## organosilicate glass (SiCOH) with one methyl group to three Si (modelled as Si30C10O55H30), reaction Si-O + CH3OH → Si-OCH3 + H-O of one molecule with one Si-O bond, at one 1.6 Å bond picked as typical, with the attacked Si bonded to 4 O, and the leaving O to 2 Si at an angle of 147° to the bond
r2SCAN on r2SCAN+rVV10 geometries results
remark: not checked against measurements; the glass is a bond-switching model
ΔE(free molecule + empty glass → pre-reaction complex): -0.05 eV

## amorphous phase of Hf2Si2O5N2, reaction Si-O + H2 → Si-H + H-O of one molecule with one Si-O bond, at one 1.64 Å bond picked for a low transition state, with the attacked Si bonded to 3 O and 1 N, and the leaving O to 1 Si and 2 Hf at angles of 90° and 138° to the bond
rev-vdW-DF2 on r2SCAN+rVV10 geometries results
remark: not checked against measurements; a learned potential made the glass; the search is unsure in glasses with a metal
ΔE(free molecule + empty glass → pre-reaction complex): 0.05 eV

## low-density amorphous SiO2, reaction Si-O + H2 → Si-H + H-O of one molecule with one Si-O bond, at one 1.61 Å bond picked as typical, with the attacked Si bonded to 4 O, and the leaving O to 2 Si at an angle of 125° to the bond
PBE0-D3(BJ) on r2SCAN+rVV10 geometries results
remark: not checked against measurements; the glass is a bond-switching model
ΔE(free molecule + empty glass → pre-reaction complex): -0.06 eV

## low-k organosilicate glass (SiCOH) with a 1:1 CH3:Si ratio (Si22C22O33H66 supercell), reaction Si-O + H2S → Si-SH + H-O of one molecule with one Si-O bond, at one 1.65 Å bond picked for a low product, with the attacked Si bonded to 3 O and 1 C, and the leaving O to 2 Si at an angle of 128° to the bond
r2SCAN on r2SCAN+rVV10 geometries results
remark: not checked against measurements; the glass is a bond-switching model
ΔE(free molecule + empty glass → pre-reaction complex): 0.06 eV

## amorphous phase of InGaZnO4, reaction Ga-O + CH3OH → Ga-OCH3 + H-O of one molecule with one Ga-O bond, at one 1.86 Å bond picked as typical, with the attacked Ga bonded to 5 O, and the leaving O to 2 Ga, 1 In and 1 Zn at angles of 91°, 100° and 158° to the bond
r2SCAN on r2SCAN+rVV10 geometries results
remark: not checked against measurements; a learned potential made the glass; other bonds change too; the search is unsure in glasses with a metal; includes a lasting rearrangement of the glass
ΔE(free molecule + empty glass → pre-reaction complex): 2.50 eV

## organosilicate glass (SiCOH) with CH2 as a quarter of its bridges (modelled as Si32C16O48H32), reaction Si-C + H2S → Si-SH + H-C of one molecule with one Si-C bond, at one 1.85 Å bond picked for a low transition state, with the attacked Si bonded to 2 O and 2 C, and the leaving C to 2 H and 2 Si at angles of 106°, 111° and 114° to the bond
r2SCAN on r2SCAN+rVV10 geometries results
remark: not checked against measurements; the glass is a bond-switching model
ΔE(free molecule + empty glass → pre-reaction complex): -0.30 eV

## amorphous hydrogenated carbon (a-C:H) containing 36 at.% hydrogen (C96H54 model), reaction C=C + HBr → C(Br)-CH of one molecule with one C=C bond, at one 1.37 Å bond picked for a low product, with the attacked C bonded to 1 H and 2 C, and the double bond's other C to 3 C at angles of 108° and 127° to the bond
r2SCAN on r2SCAN+rVV10 geometries results
remark: not checked against measurements; the glass is a bond-switching model; other bonds change too; the molecule is no longer intact at the start
ΔE(free molecule + empty glass → pre-reaction complex): -1.17 eV

## amorphous phase of GeSe2, reaction Se-Se + H2S → Se-SH + H-Se of one molecule with one Se-Se bond, at one 2.35 Å bond picked as typical, with the attacked Se bonded to 1 Se and 1 Ge, and the leaving Se to 1 Se and 1 Ge at an angle of 94° to the bond
r2SCAN+rVV10 results
remark: not checked against measurements; a learned potential made the glass
ΔE(free molecule + empty glass → pre-reaction complex): -0.34 eV